crystal; space group; method; result
orthorhombic cesium sodium niobium selenide (Cs2NaNbSe4); Fddd; r2SCAN+rVV10; average volume per atom 37.4 Å³ per atom
rhombohedral titanium vanadium carbide (TiVC2); R-3m; r²SCAN; minimum eigenvalue of the electron-phonon resistivity tensor ρ_e-ph at 300 K 25.00 μΩ·cm
trigonal ordered Mg0.8Cd0.2Te; P3m1; AMSET without the carriers' screening of phonons (r2SCAN's bands fitted to HSE06's, with spin-orbit coupling); electron mobility at n = 10¹⁹ cm⁻³ and 900 K (AMSET) 29 cm²/(V s)
Th2N2Se; P-3m1; r²SCAN; LTC in the direction of easiest heat flow at 300 K from the phonon Boltzmann equation at the r2SCAN level 19.06 W/m·K